* bare Rh(111), Cl atom (bonded to S; one of 2 alike) of intact adsorbed SOCl2, coverage 1.01 per nm²: PBEsol ΔSCF on r²SCAN+rVV10 geometries (remark: at best metastable, as a reacted form is lower) core-level Cl 2p3/2 binding energy (from the Fermi level, calibrated to one measured line) 197.61 eV
* gaseous aluminium trichloride dimer (Al2Cl6), Cl atom (bonded to Al; one of 4 alike), molecule in isolation: RPBE ΔSCF on r²SCAN+rVV10 geometries (remark: its lab check passed, but lacked some of these elements) core-level Cl 2p3/2 binding energy (from the vacuum level, calibrated to one measured line) 206.06 eV, core-level Cl 2p3/2 binding-energy shift (relative to Cl bonded to H in gaseous HCl) -1.33 eV